Mg2 Pt3 Zn1 (P-3m1) by r²SCAN → mean Bader charge (Mg) 1.63 e, mean Bader charge (Pt) -1.29 e, mean Bader charge (Zn) 0.60 e